Q: What does PET-MAD-S 1.6 (machine-learned potential) give for Na3LiSr2Se4 (Cm)?
A: The transverse speed of sound in a polycrystal is 2.361 km/s and the elastic Debye temperature is 260.9 K.

Q: What does PBEsol+U give for LiAg3TiSeS3 (R3m)?
A: The transverse speed of sound in a polycrystal is 1.698 km/s and the elastic Debye temperature is 199.8 K.

Task: estimate the GGA-PBEsol result for Rb2LuScS4 (P2/m).
Answer: transverse speed of sound in a polycrystal 2.677 km/s and elastic Debye temperature 304.8 K

Task: estimate the GGA-PBEsol result for TiAgZnAl (Pmmm).
Answer: transverse speed of sound in a polycrystal 2.714 km/s and elastic Debye temperature 363.0 K

Q: What does GGA-PBEsol give for InAlSb2 (P2/m)?
A: The transverse speed of sound in a polycrystal is 1.432 km/s and the elastic Debye temperature is 163.1 K.

Task: estimate the GGA-PBEsol result for Ca2HfZrN4 (P2/m).
Answer: transverse speed of sound in a polycrystal 4.555 km/s and elastic Debye temperature 638.4 K

Q: What does GGA-PBEsol give for Na2In2SiGe3O12 (P1)?
A: The transverse speed of sound in a polycrystal is 2.949 km/s and the elastic Debye temperature is 423.4 K.

Q: What does MACE-MPA-0 (machine-learned potential) give for Sr4Ir4AlSnSi2 (I4mm)?
A: The transverse speed of sound in a polycrystal is 2.038 km/s and the elastic Debye temperature is 230.4 K.

Task: estimate the SevenNet-0+D3(BJ) (machine-learned potential) result for Ag2Zn2In2Se3S3 (P1).
Answer: transverse speed of sound in a polycrystal 1.555 km/s and elastic Debye temperature 181.1 K

Q: What does GGA-PBEsol give for Li2AlCoO4 (P2/m)?
A: The transverse speed of sound in a polycrystal is 4.864 km/s and the elastic Debye temperature is 803.4 K.

Task: estimate the GGA-PBEsol result for Sr6SSe3Te2 (C2/m).
Answer: transverse speed of sound in a polycrystal 2.402 km/s and elastic Debye temperature 251.6 K

Q: What does GGA-PBEsol give for Ca4Bi6O13 (Amm2)?
A: The transverse speed of sound in a polycrystal is 1.957 km/s and the elastic Debye temperature is 258.6 K.

Q: What does HSE give for ScRhPtPd (Pmmm)?
A: The transverse speed of sound in a polycrystal is 2.643 km/s and the elastic Debye temperature is 354.3 K.

Q: What does r²SCAN give for γ-MgH2 (Pbcn) (input cell of Pbcn symmetry)?
A: The transverse speed of sound in a polycrystal is 4.992 km/s and the elastic Debye temperature is 767.6 K.

Task: estimate the GGA-PBEsol result for FeCo2PtN (P4/mmm).
Answer: transverse speed of sound in a polycrystal 3.204 km/s and elastic Debye temperature 483.6 K

Task: estimate the PET-OMat-S (machine-learned potential) result for BaSrLa2Au8 (Immm).
Answer: transverse speed of sound in a polycrystal 1.083 km/s and elastic Debye temperature 122.2 K